DFT results

| compound | system | theory | remark | Ga 2p3/2 chemical shift referenced to the substrate's own Ga 2p3/2 line [eV] |
|---|---|---|---|---|
| a-InGaZnO4 (6.9 OH/nm²) | surface Ga atom (bonded to 3 O, and to O of the adsorbate; 1.1 Å below the adsorbate-free surface's top heavy atom) beside the adsorbed product of the step O-AlMe(OiPr)* + H2O → O-Al(OH)(OiPr)* + CH4 (earlier: AlMe2(OiPr) monomer binds at O-H and loses Me as CH4), coverage 0.86 per nm² | PBEsol ΔSCF on r2SCAN+rVV10 geometries | its lab check passed, but had no case like this; one small patch, and a learned potential made the glass; the surface is metastable, as it has a lower form; the product may have lower forms | 0.80 |